Calculated properties

Calculations on rhombohedral BiScCr2O6 (bismuth scandium chromium oxide) in #146 with r2SCAN+U and HSE06 (remark: signs depend on the cell's orientation) yield a piezoelectric strain coefficient (d11) of 0.6 pC/N, a piezoelectric strain coefficient (d14) of -1.5 pC/N, a piezoelectric strain coefficient (d15) of 0.0 pC/N, a piezoelectric strain coefficient (d22) of 1.0 pC/N, a piezoelectric strain coefficient (d31) of 0.9 pC/N and a piezoelectric strain coefficient (d33) of -10.6 pC/N.
With r2SCAN meta-GGA, we obtain for triclinic BaGa2GeS6 in #1 (remark: signs depend on the cell's orientation) a piezoelectric strain coefficient (d31) of -1.2 pC/N, a piezoelectric strain coefficient (d32) of -1.3 pC/N, a piezoelectric strain coefficient (d33) of 7.5 pC/N, a piezoelectric strain coefficient (d34) of 13.4 pC/N, a piezoelectric strain coefficient (d35) of -7.3 pC/N and a piezoelectric strain coefficient (d36) of 8.8 pC/N.
With r2SCAN meta-GGA, we obtain for cubic O12Sb5Y3 in #217 (remark: signs depend on the cell's orientation) a piezoelectric strain coefficient (d14) of 6.2 pC/N.
Calculations on HgCd3Te4 in I-42m with r2SCAN+rVV10 and r2SCAN (remark: signs depend on the cell's orientation) yield a piezoelectric strain coefficient (d14) of -4.7 pC/N and a piezoelectric strain coefficient (d36) of -4.7 pC/N.
Calculations on monoclinic GeO5Pb3 in #4 with r2SCAN meta-GGA (remark: signs depend on the cell's orientation) yield a piezoelectric strain coefficient (d14) of -3.0 pC/N, a piezoelectric strain coefficient (d16) of -5.1 pC/N, a piezoelectric strain coefficient (d21) of 0.0 pC/N, a piezoelectric strain coefficient (d22) of -9.6 pC/N, a piezoelectric strain coefficient (d23) of 2.7 pC/N and a piezoelectric strain coefficient (d25) of 1.9 pC/N.
Calculations on tetragonal Ag6TaNbS8 (silver tantalum niobium sulfide) in #115 with r2SCAN+rVV10 and r2SCAN (remark: signs depend on the cell's orientation) yield a piezoelectric strain coefficient (d15) of -4.9 pC/N and a piezoelectric strain coefficient (d31) of -2.4 pC/N.
Calculations on monoclinic GeNb2O6 in #9 with r2SCAN meta-GGA (remark: signs depend on the cell's orientation) yield a piezoelectric strain coefficient (d31) of 2.6 pC/N, a piezoelectric strain coefficient (d32) of 0.2 pC/N, a piezoelectric strain coefficient (d33) of 0.4 pC/N and a piezoelectric strain coefficient (d35) of 5.3 pC/N.
With r2SCAN+rVV10 and r2SCAN, we obtain for triclinic SeTe in #1 (remark: signs depend on the cell's orientation) a piezoelectric strain coefficient (d11) of -90.2 pC/N, a piezoelectric strain coefficient (d12) of 64.3 pC/N, a piezoelectric strain coefficient (d13) of 2.4 pC/N, a piezoelectric strain coefficient (d14) of 38.6 pC/N, a piezoelectric strain coefficient (d15) of -3.8 pC/N and a piezoelectric strain coefficient (d16) of 20.0 pC/N.
With r2SCAN meta-GGA, we obtain for tetragonal MgBeS2 (magnesium beryllium sulfide) in #122 (remark: signs depend on the cell's orientation) a piezoelectric strain coefficient (d14) of 1.9 pC/N and a piezoelectric strain coefficient (d36) of 7.2 pC/N.
With r2SCAN meta-GGA, we obtain for rhombohedral MgGa2SnO6 (magnesium gallium tin oxide) in #146 (remark: signs depend on the cell's orientation) a piezoelectric strain coefficient (d11) of -1.0 pC/N, a piezoelectric strain coefficient (d14) of 1.4 pC/N, a piezoelectric strain coefficient (d15) of 8.3 pC/N, a piezoelectric strain coefficient (d22) of 1.9 pC/N, a piezoelectric strain coefficient (d31) of 0.5 pC/N and a piezoelectric strain coefficient (d33) of 2.8 pC/N.
With r2SCAN+U and HSE06, we obtain for monoclinic CrO7P2 in #4 (remark: signs depend on the cell's orientation) a piezoelectric strain coefficient (d34) of 4.0 pC/N and a piezoelectric strain coefficient (d36) of 1.3 pC/N.
With r2SCAN meta-GGA, we obtain for KBi(SO4)Cl2 in P212121 (remark: signs depend on the cell's orientation) a piezoelectric strain coefficient (d14) of -5.0 pC/N, a piezoelectric strain coefficient (d25) of 12.1 pC/N and a piezoelectric strain coefficient (d36) of 16.0 pC/N.
Calculations on rhombohedral Bi3InS6 (bismuth indium sulfide) in #160 with r2SCAN+rVV10 and r2SCAN (remark: signs depend on the cell's orientation) yield a piezoelectric strain coefficient (d15) of -33.1 pC/N, a piezoelectric strain coefficient (d22) of 38.7 pC/N, a piezoelectric strain coefficient (d31) of -1.1 pC/N and a piezoelectric strain coefficient (d33) of -1.5 pC/N.
Calculations on monoclinic Mg4S6Si in #9 with r2SCAN meta-GGA (remark: signs depend on the cell's orientation) yield a piezoelectric strain coefficient (d11) of -7.6 pC/N, a piezoelectric strain coefficient (d12) of 6.9 pC/N, a piezoelectric strain coefficient (d13) of -0.4 pC/N, a piezoelectric strain coefficient (d15) of -8.9 pC/N, a piezoelectric strain coefficient (d24) of -17.2 pC/N and a piezoelectric strain coefficient (d26) of 10.8 pC/N.
With r2SCAN meta-GGA, we obtain for monoclinic Ge7Si9 in #6 (remark: signs depend on the cell's orientation) a piezoelectric strain coefficient (d31) of 0.0 pC/N, a piezoelectric strain coefficient (d32) of 0.0 pC/N, a piezoelectric strain coefficient (d33) of 0.0 pC/N and a piezoelectric strain coefficient (d35) of 0.0 pC/N.
Calculations on orthorhombic Li3TaO4 (lithium tantalum oxide) in #31 with r2SCAN meta-GGA (remark: signs depend on the cell's orientation) yield a piezoelectric strain coefficient (d15) of -3.2 pC/N, a piezoelectric strain coefficient (d24) of -4.1 pC/N, a piezoelectric strain coefficient (d31) of -15.0 pC/N, a piezoelectric strain coefficient (d32) of -14.7 pC/N and a piezoelectric strain coefficient (d33) of 43.9 pC/N.
Calculations on hexagonal Mo2Se3Te in #187 with r2SCAN+rVV10 and r2SCAN (remark: signs depend on the cell's orientation) yield a piezoelectric strain coefficient (d22) of -0.4 pC/N.
Calculations on γ-AlBaF5 with r2SCAN meta-GGA (remark: signs depend on the cell's orientation) yield a piezoelectric strain coefficient (d34) of -4.9 pC/N and a piezoelectric strain coefficient (d36) of 9.9 pC/N.
With r2SCAN+U and HSE06, we obtain for triclinic Sr4CoMn2O9 (strontium cobalt manganese oxide) in #1 (remark: signs depend on the cell's orientation) a piezoelectric strain coefficient (d21) of -0.1 pC/N, a piezoelectric strain coefficient (d22) of 2.1 pC/N, a piezoelectric strain coefficient (d23) of -2.0 pC/N, a piezoelectric strain coefficient (d24) of -2.3 pC/N, a piezoelectric strain coefficient (d25) of -4.7 pC/N and a piezoelectric strain coefficient (d26) of 1.9 pC/N.
Calculations on monoclinic Bi4STe5 in #8 with r2SCAN+rVV10 and r2SCAN (remark: signs depend on the cell's orientation) yield a piezoelectric strain coefficient (d31) of -4.3 pC/N, a piezoelectric strain coefficient (d32) of 8.5 pC/N, a piezoelectric strain coefficient (d33) of -6.4 pC/N and a piezoelectric strain coefficient (d35) of -15.6 pC/N.
With r2SCAN+rVV10 and HSE06, we obtain for KGdGeS4 in P21 (remark: signs depend on the cell's orientation) a piezoelectric strain coefficient (d14) of -1.0 pC/N, a piezoelectric strain coefficient (d16) of -3.4 pC/N, a piezoelectric strain coefficient (d21) of 1.6 pC/N, a piezoelectric strain coefficient (d22) of 5.0 pC/N, a piezoelectric strain coefficient (d23) of -4.5 pC/N and a piezoelectric strain coefficient (d25) of 0.8 pC/N.
Calculations on Y2Ag2SeS3 in Cm with r2SCAN meta-GGA (remark: signs depend on the cell's orientation) yield a piezoelectric strain coefficient (d31) of 3.6 pC/N, a piezoelectric strain coefficient (d32) of -3.3 pC/N, a piezoelectric strain coefficient (d33) of 0.2 pC/N and a piezoelectric strain coefficient (d35) of -0.2 pC/N.
Calculations on tetragonal AgIn5Se4Te4 in #111 with r2SCAN+rVV10 and r2SCAN (remark: signs depend on the cell's orientation) yield a piezoelectric strain coefficient (d14) of 9.5 pC/N and a piezoelectric strain coefficient (d36) of 7.3 pC/N.
Calculations on triclinic La2MgO12Sr2Ti3 in #1 with r2SCAN meta-GGA (remark: signs depend on the cell's orientation) yield a piezoelectric strain coefficient (d21) of 4.5 pC/N, a piezoelectric strain coefficient (d22) of -5.2 pC/N, a piezoelectric strain coefficient (d23) of -1.9 pC/N, a piezoelectric strain coefficient (d24) of 1.4 pC/N, a piezoelectric strain coefficient (d25) of 0.5 pC/N and a piezoelectric strain coefficient (d26) of -38.7 pC/N.
Calculations on tetragonal As4GeSiZn2 in #82 with r2SCAN meta-GGA (remark: signs depend on the cell's orientation) yield a piezoelectric strain coefficient (d14) of -1.2 pC/N, a piezoelectric strain coefficient (d15) of 0.2 pC/N, a piezoelectric strain coefficient (d31) of -0.3 pC/N and a piezoelectric strain coefficient (d36) of -2.7 pC/N.
Calculations on triclinic O24P6V3W in #1 with r2SCAN+U and HSE06 (remark: signs depend on the cell's orientation) yield a piezoelectric strain coefficient (d11) of 3.6 pC/N, a piezoelectric strain coefficient (d12) of -1.0 pC/N, a piezoelectric strain coefficient (d13) of 0.7 pC/N, a piezoelectric strain coefficient (d14) of -0.8 pC/N, a piezoelectric strain coefficient (d15) of -0.1 pC/N and a piezoelectric strain coefficient (d16) of 0.6 pC/N.
Calculations on β-Ge2Hg3K2S8 with r2SCAN+rVV10 and r2SCAN (remark: signs depend on the cell's orientation) yield a piezoelectric strain coefficient (d34) of 7.7 pC/N and a piezoelectric strain coefficient (d36) of 2.4 pC/N.
Calculations on monoclinic ZnMnGa4Se8 (zinc manganese gallium selenide) in #5 with r2SCAN+rVV10 and PBEsol+U (remark: signs depend on the cell's orientation) yield a piezoelectric strain coefficient (d14) of 0.6 pC/N, a piezoelectric strain coefficient (d16) of 1.9 pC/N, a piezoelectric strain coefficient (d21) of 1.7 pC/N, a piezoelectric strain coefficient (d22) of 0.0 pC/N, a piezoelectric strain coefficient (d23) of -1.7 pC/N and a piezoelectric strain coefficient (d25) of -0.2 pC/N.
Calculations on kesterite Ag2SnTe4Zn with r2SCAN+rVV10 and r2SCAN (remark: signs depend on the cell's orientation) yield a piezoelectric strain coefficient (d14) of -4.9 pC/N, a piezoelectric strain coefficient (d15) of -0.1 pC/N, a piezoelectric strain coefficient (d31) of -0.6 pC/N and a piezoelectric strain coefficient (d36) of -1.5 pC/N.
Calculations on Ag2CdGeTe4 in I-4 with r2SCAN+rVV10 and r2SCAN (remark: signs depend on the cell's orientation) yield a piezoelectric strain coefficient (d14) of -7.7 pC/N, a piezoelectric strain coefficient (d15) of -1.2 pC/N, a piezoelectric strain coefficient (d31) of -1.0 pC/N and a piezoelectric strain coefficient (d36) of 1.1 pC/N.
With r2SCAN meta-GGA, we obtain for HfZrO4 in P21 (remark: signs depend on the cell's orientation) a piezoelectric strain coefficient (d34) of -3.4 pC/N and a piezoelectric strain coefficient (d36) of 0.3 pC/N.
With r2SCAN+rVV10 and r2SCAN, we obtain for monoclinic InGa2Sb3 (indium gallium antimonide) in #9 (remark: signs depend on the cell's orientation) a piezoelectric strain coefficient (d11) of -2.1 pC/N, a piezoelectric strain coefficient (d12) of 2.1 pC/N, a piezoelectric strain coefficient (d13) of -0.1 pC/N, a piezoelectric strain coefficient (d15) of -3.3 pC/N, a piezoelectric strain coefficient (d24) of -3.0 pC/N and a piezoelectric strain coefficient (d26) of 4.1 pC/N.